We ran GGA-PBEsol on the band of the O-H stretch of weakly hydrogen-bonded OH bonded to Si (one mode per cell) at the reacting site before the step O-H* + Si(nPr)Cl3 → O-Si(nPr)Cl2* + HCl on hydroxylated α-cristobalite SiO2(101) (single silanols, 4.9 OH/nm²) (cell area 1.6 nm²) (remark: not checked against measurements; rough, from few k-points) and found that its infrared band strength per cell, summed over the two in-plane axes is 540 km/mol.
When the band of the wag of AsH2 bonded to Si (one mode per cell) at the reacting site after the step AsH3(g) → AsH2* + H* (at the two atoms of one dimer (bare Si and bare Ge)) on clean 2×1-reconstructed Si(001) surface (cell area 2.4 nm²) is calculated with GGA-PBEsol (remark: not checked against measurements; the product may have lower forms), the integrated IR absorption intensity per cell, polarised along the surface normal is 3.7 km/mol.
When the band of the N-H stretch of hydrogen-bonded NH2 bonded to Mo and Si (one mode per cell) at the reacting site after the step Mo(CO)6 → Mo(CO)5* + CO on β-Si3N4(0001) with 6.0 NH2 and 6.0 NH per nm² (1.5 nm² cell) is calculated with GGA-PBEsol (remark: not checked against measurements; the product may have lower forms), the integrated IR absorption intensity per cell, polarised along the surface normal is 70 km/mol.